DFT results

At the HSE level, cubic NaTl2InF6 (Fm-3m) shows a net moment of 0.00 μB per atom.